First-principles data

At the TM level, the (010) surface plane of Ag2GeSTe2 [Cmc2_1] (t_film = 7.3 Å) (remark: doubtful: it includes the strain energy of another functional's geometry) shows a surface energy of 0.12 J/m2.